Computed values

Ba2CaIn2P4 (C2/m, monoclinic) by r2SCAN+rVV10 -> isochoric specific heat at 298 K 0.315 J/(g K)
silinaite (NaLiSi2O5·2H2O) by DFT (r2SCAN) -> isochoric specific heat at 298 K 1.08 J/(g K)
0D Cs3Sb2I9 by r2SCAN+rVV10 -> isochoric specific heat at 298 K 0.194 J/(g K)
Ca2(CN2)F2 (P-3m1, trigonal) by DFT (r2SCAN) -> isochoric specific heat at 298 K 0.839 J/(g K)
Al4SnO7 (Pmn2_1, orthorhombic) by DFT (r2SCAN) -> isochoric specific heat at 298 K 0.593 J/(g K)
MgFeGe2O6 (C2/c, monoclinic) by r2SCAN+U -> isochoric specific heat at 298 K 0.566 J/(g K)
Y2SiO5 (P2_1/c, monoclinic) by DFT (r2SCAN) -> isochoric specific heat at 298 K 0.503 J/(g K)
AlF3 (Cmcm) by DFT (r2SCAN) -> isochoric specific heat at 298 K 0.876 J/(g K)